Computed values

r2SCAN predicts that Mg4CuO5 (space group I4/mmm) has a density of electronic states g(E) within roughly 0.4 eV on either side of the Fermi level of 0.105 states/eV per atom, a spin polarization around the Fermi energy of -86.41 % and a largest local spin magnetic moment μ_spin of 0.649 Bohr magnetons.
LDA predicts that S-site Sb (site 1 of 4) in Mo1 Nb2 S8 V1 (space group P-6m2, hexagonal) (doped with 12.5% antimony) has a density of electronic states g(E) within roughly 0.4 eV on either side of the Fermi level of 0.479 states/eV per atom, a total magnetization of the cell of 0.000 Bohr magnetons, a largest local spin magnetic moment μ_spin of 0.000 Bohr magnetons and a spin polarization around the Fermi energy of -5.55 %.
HSE06 predicts that Se-site Bi in silver indium selenide (space group R-3m, rhombohedral) (doped with 3.85% bismuth) has a density of electronic states g(E) within roughly 0.4 eV on either side of the Fermi level of 0.210 states/eV per atom.
WC gives Zn substituting for Ni (next to 8 Ni and 4 V) in V4Ni5 (space group I4/mmm) (1 in 15) a density of electronic states g(E) within roughly 0.4 eV on either side of the Fermi level of 1.145 states/eV per atom.
PBEsol predicts that Si-site Ge in Si1 Sr1 Zn1 (space group P63/mmc, hexagonal) (1 of 8 replaced) has a density of electronic states g(E) within roughly 0.4 eV on either side of the Fermi level of 0.294 states/eV per atom.
PBEsol gives Pd5Cu2Sb (space group Fmmm) a density of electronic states g(E) within roughly 0.4 eV on either side of the Fermi level of 0.550 states/eV per atom.
v2-sregTM predicts that In1 Ni1 Se3 Zr1 (space group Cmcm, orthorhombic) has a density of electronic states g(E) within roughly 0.4 eV on either side of the Fermi level of 0.565 states/eV per atom.
r2SCAN predicts that a neutral Ni-site vacancy in Mg1 Ni1 Pt2 (space group P4/mmm, tetragonal) (32-atom supercell) has a density of electronic states g(E) within roughly 0.4 eV on either side of the Fermi level of 0.629 states/eV per atom, a spin polarization around the Fermi energy of -37.76 % and a largest local spin magnetic moment μ_spin of 0.967 Bohr magnetons.